Si2As6O7 in R-3 was studied in r2SCAN with independent particles and HSE06's gap, where its IPA optical dielectric constant equals 3.97, its Abbe's number equals 12.1, its spread of the absorption onset energy E_onset between polarisations equals 0.13 eV and its abs. coeff. (589 nm) equals 0.00 per μm.
HgZn2S3 in Cmc21 was studied in r2SCAN, of the electrons alone, at long wavelengths, where its birefringence magnitude equals 0.011 and its refractive index equals 2.500.